First-principles data

Formula & Symmetry & Functional & Mean atomic volume [A^3/atom] \\
\hline
RbUO3Br & P21/m & r2SCAN+rVV10 & 21.6 \\
monoclinic Bi$_{7}$ScV$_{24}$O$_{72}$ & C2, no. 5 & DFT (r2SCAN) & 15.1 \\